Computed values

| formula | symmetry | system | theory | remark | isotropic ¹⁸³W hyperfine coupling a [MHz] |
|---|---|---|---|---|---|
| HfZrO4 | Pc | Al on Zr's site next to W on Hf's site, polar orthorhombic phase, Hf and Zr in alternate (001) planes, charge -2, spin 3/2, about C1 symmetry, nucleus: W with 6 O at 2.08 to 2.24 Å, part of the defect and with the most spin | PBEsol on HSE06 geometries | transition-metal guests' couplings missed their lab check; much of the isotropic part may be the PAW potential's error; the PAW potential made test molecules' isotropic parts too large; the orbital term is left out, and may be large; the isotropic part lacks core polarization | -73.8 |